Computed values

| Crystal | Symmetry | System | Functional | Result |
|---|---|---|---|---|
| Cu2GaBSe4 | I-4 | (101) surface, ending in Cu over Se and, on the other side, ending in Se over B, Se and Ga | r2SCAN | mean surface energy 0.39 J/m²; mean tensile surface stress averaged over directions 0.2 N/m |
| VSbO₄(110) slab | I4₁md | terminated by 2 O over VSb | r2SCAN | mean surface energy 1.01 J/m²; filled surface states above valence top 0.17 eV; mean tensile surface stress averaged over directions -0.7 N/m |
| NdCuSi | P63/mmc | (10-10) surface, ending in CuSi over CuSi and, on the other side, ending in 2 Nd over CuSi | r2SCAN | mean surface energy 1.78 J/m²; mean tensile surface stress averaged over directions 1.1 N/m |
| SrBi2Ta2O9 | Aea2 | (010) surface, ending in half a plane of O over Bi and, on the other side, ending in half a plane of O over Ta | r2SCAN | mean surface energy 1.15 J/m²; filled surface states above valence top 0.20 eV; mean tensile surface stress averaged over directions 0.1 N/m |
| PtAuIn₂(0001) slab | P3̄m1 | terminated by In over Pt and, on the other side, terminated by Au over In | r2SCAN | mean surface energy 1.18 J/m²; mean tensile surface stress averaged over directions 0.6 N/m |
| Hg₃Te₂Se(011) slab | Imm2 | terminated by Hg over Te and, on the other side, terminated by Te over Hg | r²SCAN+rVV10 | mean surface energy 0.48 J/m²; mean tensile surface stress averaged over directions -0.1 N/m |
| LuCuIn | P-62m | (0001) surface, ending in Lu3Cu over Cu2In3 and, on the other side, ending in Cu2In3 over Lu3Cu | r2SCAN | mean surface energy 1.40 J/m²; mean tensile surface stress averaged over directions 1.4 N/m |
| Cu₂C₃S₃(110) slab | P1̄ | terminated by Cu over S and, on the other side, terminated by S over S and CuCS | r2SCAN | mean surface energy 0.24 J/m²; mean tensile surface stress averaged over directions 0.7 N/m |
| K3O(NO2) | I4cm | (310) surface, ending in O over half a plane of N and K and, on the other side, ending in O over half a plane of N, O, K, K and K2O2 | r2SCAN | mean surface energy 0.35 J/m²; mean tensile surface stress averaged over directions 0.2 N/m |
| TaNbSi₂As₂(101) slab | P4mm | terminated by As over Si | r2SCAN | mean surface energy 1.92 J/m²; mean tensile surface stress averaged over directions 2.2 N/m |
| ruthenarsenite (RuAs) | - | (100)-oriented surface, terminated by 2 Ru over As and, on the other side, terminated by As over As | r2SCAN | mean surface energy 2.05 J/m²; mean tensile surface stress averaged over directions 2.0 N/m |
| Ti₅Ga₃(101̄0) slab | P6₃/mcm | terminated by TiGa over Ti and, on the other side, terminated by Ti over Ti and Ga | r2SCAN | mean surface energy 2.02 J/m²; mean tensile surface stress averaged over directions 1.4 N/m |